First-principles data

Ti3FeIr2 (P4/mmm), (110) facet, t_film = 6.2 Å
functional: r2SCAN meta-GGA
density of states within about 0.2 eV of the Fermi level: 0.699 states/eV per atom
spin polarisation near the Fermi level: -28.12 %
largest spin moment on one atom: 2.964 μB

AuTeH (P-1), Bi substituting for Te, 1 in 12
functional: HSE06+D3(BJ)
density of states within about 0.4 eV of the Fermi level: 0.094 states/eV per atom

K3H2Cl (P-3m1)
functional: HSE06 hybrid DFT
lattice constant a: 4.191 Å
lattice constant c: 10.31 Å
density: 1.639 g/cm³
mean distance to the nearest neighbour: 2.937 Å
mean distance from Cl to its 6 nearest neighbours: 3.102 Å

Sc3Pt4In (R-3m), (10-10) facet, t_film = 5.3 Å
functional: r2SCAN+SOC
remark: doubtful: it includes the strain energy of another functional's geometry
surface energy: 1.37 J/m2

Sc2S2BrI, neutral vacant Sc site (next to 2 I and 4 S) in a sheet, 36-atom simulation cell
functional: HISS
theoretical widest gap near the Fermi level: 2.000 eV
net spin moment of the cell: 1 μB
largest spin moment on one atom: 0.481 μB

In9Sn2Bi (P4/mmm)
functional: r2SCAN meta-GGA
lattice constant a: 4.904 Å
lattice constant c: 13.55 Å

SrAu2Al2 (P4/nmm)
functional: DFT (PBEsol)
volume: 20.8 Å³/atom

Sc2HfCu (P4/mmm), (110) facet, t_film = 8.9 Å
functional: r2SCAN meta-GGA
work function: 3.22 eV

ilmenite nickel titanate (R-3), (11-20) facet, t_film = 5.0 Å
functional: DFT (PBEsol)
remark: not the ground state
net magnetic moment: 0.40 μB/atom

Ca4CuAg3Te4F4 (I-42m)
functional: DFT (PBEsol)
energy of mixing from CaCuTeF and CaAgTeF in the P4/nmm structure: 10.25 meV/atom

NiPdAuZn3 (I4/mmm)
functional: r2SCAN meta-GGA
elastic Debye temperature: 288.7 K

V2W3C2N3 (P3m1), S substituting for N (next to 6 W), 1 in 12
functional: BEEF-vdW
density of states within about 0.4 eV of the Fermi level: 0.302 states/eV per atom

RuNi2Al3 (P-3m1), Si-on-Al substitution (next to 6 Ni and 2 Ru), 1/18 substitution
functional: r2SCAN meta-GGA
lattice constant a: 4.100 Å
lattice constant c: 5.044 Å
mean distance from the doped site to its 8 nearest neighbours: 2.460 Å
change in volume per atom: -0.439 %

MgLa2Zn4Si3 (P-4m2)
functional: vdW-DF2
density of states within about 0.4 eV of the Fermi level: 0.344 states/eV per atom

Ru3PtNi3Ge4 (P3m1), neutral O interstitial, 33-atom cell
functional: r2SCAN+rVV10
density of states within about 0.4 eV of the Fermi level: 0.610 states/eV per atom

HfCrFeAl (F-43m), Os-on-Fe substitution, 1/8 substitution
functional: MS-PBEl
remark: doubtful: it includes the strain energy of another functional's geometry
substitution energy: -0.58 eV

indium vanadate-I, Ta-on-vanadium substitution (site 1 of 2), 1/4 substitution
functional: DD-RSH-CAM
theoretical widest gap near the Fermi level: 6.615 eV
theoretical gap between filled and empty levels: 6.615 eV

Fe2SiGe7As3P5 (P1)
functional: r2SCAN+rVV10
remark: doubtful: it includes the strain energy of another functional's geometry
formation energy: -0.11 eV/atom

NaLiTe (P4/nmm), (100) surface, 11.2 Å film
functional: rMS-RPBEl
remark: doubtful: it includes the strain energy of another functional's geometry
surface energy: 0.35 J/m2

K2PtTe2 (C2/m), Sb substituting for Te, 1 in 14
functional: r2SCAN meta-GGA
lattice constant a: 8.917 Å
lattice constant b: 10.29 Å
lattice constant c: 3.994 Å
mean distance from the doped site to its 2 nearest neighbours: 2.604 Å
change in volume per atom: 0.319 %

Hf3Co2Ni4Si6 (C2/m)
functional: OFR2
density of states within about 0.4 eV of the Fermi level: 0.516 states/eV per atom
spin polarisation near the Fermi level: -9.41 %
largest spin moment on one atom: 0.731 μB

Ru2Ir3Co2 (C2/m), (100) surface, 8.7 Å film
functional: r2SCAN meta-GGA
net magnetic moment: 0.54 μB/atom

tetragonal tungsten trioxide (P4/ncc), Sc-on-W substitution, 1/8 substitution
functional: r2SCAN meta-GGA
largest spin moment on one atom: 1.228 μB

NbRhCoGa (F-43m)
functional: BEEF-vdW
density of states within about 0.2 eV of the Fermi level: 0.368 states/eV per atom
mean Fermi velocity: 2.074 10⁵ m/s
spin polarisation near the Fermi level: 24.82 %
largest spin moment on one atom: 1.420 μB

CsHgFCl2 (P2_1/m), (010) facet, t_film = 6.7 Å
functional: sX-LDA
remark: doubtful: it includes the strain energy of another functional's geometry
surface energy: 0.22 J/m2

In4GaAl2As7 (R3m), neutral Al-on-In antisite (site 4 of 4), 42-atom cell, from the pure elements
functional: PET-MAD-S 1.6 (machine-learned potential)
formation energy: -0.54 eV

RhPdNi2Ge2 (P4mm), neutral vacant Rh site, 24-atom simulation cell
functional: HSE06 hybrid DFT
density of states within about 0.4 eV of the Fermi level: 0.237 states/eV per atom

Pt4AuCu (P4/mmm), (110) surface, 5.9 Å film
functional: EAM (force field)
surface energy: 2.01 J/m2

InAl3P3As (Cm)
functional: HSE06 hybrid DFT
theoretical band gap: 2.17 eV

AuAl (P4/nmm), (110) facet, t_film = 10.0 Å
functional: PET-OMAD-S (machine-learned potential)
surface energy: 0.63 J/m2

FePdNi3 (P-1)
functional: PET-OMat-S (machine-learned potential)
shear modulus (Hill average): 75.26 GPa
Young's modulus (Hill average): 197.5 GPa
Poisson's ratio (Hill average): 0.312
longitudinal speed of sound in a polycrystal: 5.424 km/s
transverse speed of sound in a polycrystal: 2.833 km/s
elastic Debye temperature: 412.4 K

Sn2Ge3 (C2), Sb-on-Sn substitution (next to 2 Ge and 2 Sn), 1/12 substitution
functional: DFT-LDA
remark: doubtful: it includes the strain energy of another functional's geometry
substitution energy: 0.58 eV